DFT results

compound  space group  functional  longest distance from Ag to its first shell of neighbours [Å]
NiAg5  Cmmm, orthorhombic  DFT (r2SCAN)  2.936